Calculated properties

HfMgAs2 [R3m, rhombohedral], (11-20) surface, 3.8-Å-thick slab by BEEF-vdW -> electron affinity χ 4.59 eV